Calculated properties

- Zn3CdMgTe5 [R3m, #160]: r2SCAN+rVV10 me* 0.12 mₑ
- In4AlP4Sb [Imm2]: HSE06 me* 0.09 mₑ
- InAlK2Te4 [I-42m, #121]: HSE06 me* 0.35 mₑ
- Rb2HSeI [P21/m, #11]: TASK me* 0.78 mₑ
- Mg2Ca2Sr2SbAsP2 [Cm, #8]: r2SCAN me* 0.35 mₑ
- Si3GeTe4I4 [P1, #1]: rVV10 (remark: doubtful: it relaxed to a cell whose proportions differ from the given one's by over 8%) me* 0.13 mₑ
- FrCsBr2Cl2 [P-1]: EV93 me* 1.59 mₑ
- ScTaN2O [Fmm2]: LDA me* 0.58 mₑ
- Ca2NaSbO [P4/mmm, #123]: PBEsol me* 0.14 mₑ
- TaNa3SSe3 [R3m, #160]: PBEsol me* 2.13 mₑ
- CdZn3Be4Se8 [P1, #1]: r2SCAN me* 0.20 mₑ
- MgBaSbH [P3m1, #156]: GLLB-SC me* 0.35 mₑ
- Al6TeO12 [R-3, #148]: PBEsol+SOC me* 0.53 mₑ
- SnGeSiN4 [Imma]: PBEsol me* 0.33 mₑ
- Ag3TaSe4 [P-43m]: rMS-RPBEl (remark: doubtful) me* 0.50 mₑ
- AlAgHg2Te4 [I-42m, #121]: r2SCAN me* 0.05 mₑ